ScIn(BO3)2 (space group R-3) (gap: HSE06, wavelength: 589, thickness: 500) was studied in r2SCAN, where its calculated Kane energy at the minimum direct band gap equals 1.96 eV.

Sr₁₄Sn₃As₁₂ (strontium tin arsenide) (space group R3) (gap: HSE06, wavelength: 589, thickness: 500) was studied in r2SCAN, where its calculated Kane energy at the minimum direct band gap equals 0.10 eV.

ScVO₃ (scandium vanadium oxide) (space group Ibca) (gap: HSE06, wavelength: 589, thickness: 500) was studied in r²SCAN+U, where its calculated Kane energy at the minimum direct band gap equals 0.00 eV.

Within r2SCAN, barium tritelluride (space group P4̄2₁m) (gap: HSE06, wavelength: 589, thickness: 500) is found to have a calculated Kane energy at the minimum direct band gap of 0.05 eV.

Ba1 N2 Si1 (space group Cmce) (gap: HSE06, wavelength: 589, thickness: 500) was studied in r2SCAN, where its calculated Kane energy at the minimum direct band gap equals 0.00 eV.

Li₃LaP₂ (lithium lanthanum phosphide) (space group P3̄m1) (gap: G0W0, wavelength: 589, thickness: 500) was studied in r2SCAN, where its calculated Kane energy at the minimum direct band gap equals 1.62 eV.

Within r²SCAN+U, Ag₂Zn₂Mo₃O₁₂ (silver zinc molybdenum oxide) (space group P1) (gap: HSE06, wavelength: 589, thickness: 500) is found to have a calculated Kane energy at the minimum direct band gap of 0.02 eV.

Within r2SCAN, rutile tin dioxide (space group P4₂/mnm) (gap: G0W0, wavelength: 589, thickness: 500) is found to have a calculated Kane energy at the minimum direct band gap of 0.00 eV.

BaHfN2 (space group P4/nmm) (gap: HSE06, wavelength: 589, thickness: 500) was studied in r²SCAN+rVV10, where its calculated Kane energy at the minimum direct band gap equals 2.20 eV.

Rb₂MgSnTe₄ (rubidium magnesium tin telluride) (space group I4̄2m) (gap: HSE06, wavelength: 589, thickness: 500) was studied in r2SCAN, where its calculated Kane energy at the minimum direct band gap equals 0.00 eV.

Ge16 S48 Si15 Ti1 (space group P1) (gap: HSE06, wavelength: 589, thickness: 500) was studied in r²SCAN+D4, where its calculated Kane energy at the minimum direct band gap equals 0.04 eV.

Within r2SCAN, O1 Pr1 S1 (space group Cmce) (gap: HSE06, wavelength: 589, thickness: 500) (remark: 4f levels left out) is found to have a calculated Kane energy at the minimum direct band gap of 0.12 eV.